When WTi3Se2Te6 in P3m1, no. 156 is calculated with LDA (remark: doubtful: it includes the strain energy of another functional's geometry), the E_form is -0.57 eV per atom.
We ran PET-MAD-S 1.6 (machine-learned potential) on ScTaH2 in Pmmm, no. 47 and found that its E_form is -0.31 eV per atom.